First-principles data

r2SCAN predicts that a monoclinic KHoW$_2$O$_8$(110) slab (O-terminated, with 2 O beneath) has a displacement of surface oxygen atoms away from the middle of the slab of 0.02 Å.

r2SCAN predicts that a tetragonal Ho$_2$Cu$_2$In(201) slab (space group P4/mbm) (Cu-terminated, with Ho beneath) has a displacement of surface copper atoms away from the middle of the slab of -0.22 Å.

r2SCAN predicts that a hexagonal LiHg$_3$(10$\bar{1}$1) slab (space group P6$_3$/mmc) (LiHg-terminated, with 2 Hg beneath) has a displacement of surface mercury atoms away from the middle of the slab of 0.12 Å and a displacement of surface lithium atoms away from the middle of the slab of -0.30 Å.

r2SCAN gives a wurtzite-derived BeSiN$_2$(110) slab (BeN-terminated, with BeN and SiN beneath) a displacement of surface nitrogen atoms away from the middle of the slab of 0.09 Å and a displacement of surface beryllium atoms away from the middle of the slab of -0.18 Å.